Computed values

Within DFT (r2SCAN), SnSc2CdO6 (#187) is found to have a unit-cell parameter a of 3.528 angstrom, a c of 12.23 angstrom, a volumetric mass density of 5.252 g/cm^3, an average nearest-neighbour interatomic distance of 2.041 angstrom, a shortest bond length from Sc to its first coordination sphere of 2.106 angstrom and a distance from Sc to its farthest first-shell neighbor of 2.378 angstrom.
In the lab, unstrained MnS2 (hauerite (pyrite type), Pa-3) shows a density of 3.463 g/cm³ (natural mineral, specific gravity). Within DFT (PBE), MnS2 (#58) (+1.5% biaxial strain in the (001) plane) is found to have a unit-cell parameter a of 4.751 angstrom, a lattice parameter b of 5.646 angstrom, a c of 3.243 angstrom, a volumetric mass density of 4.545 g/cm^3, an average nearest-neighbour interatomic distance of 2.278 angstrom and a shortest bond length from S to its first coordination sphere of 2.278 angstrom.
Within DFT (PBEsol), Ni2MnCo2Fe5 (#123) is found to have a unit-cell parameter a of 2.850 angstrom, a c of 13.48 angstrom, a volumetric mass density of 8.640 g/cm^3, an average nearest-neighbour interatomic distance of 2.416 angstrom, a shortest bond length from Mn to its first coordination sphere of 2.424 angstrom and a distance from Mn to its farthest first-shell neighbor of 2.850 angstrom.
MnMg2Se3 (#12) (+1% biaxial strain in the (100) plane) was studied in DFT (PBEsol), where its unit-cell parameter a equals 6.648 angstrom, its lattice parameter b equals 11.58 angstrom, its c equals 3.802 angstrom, its volumetric mass density equals 4.705 g/cm^3, its average nearest-neighbour interatomic distance equals 2.696 angstrom and its shortest bond length from Mn to its first coordination sphere equals 2.681 angstrom.